## amorphous HfO2 with 6.7 F per nm², surface Hf atom (bonded to 4 O and 2 F, and to F of the adsorbate; 3.2 Å below the adsorbate-free surface's top heavy atom) beside intact adsorbed SiF4, coverage 0.84 per nm²
PBEsol ΔSCF on r²SCAN+rVV10 geometries results
remark: its lab check passed, but had no case like this; one small patch, and a learned potential made the glass; the surface is metastable, as it has a lower form; a bond of the surface opens; less sure for a transition metal in a compound
ΔEB(Hf 4f7/2) relative to the substrate line: 0.94 eV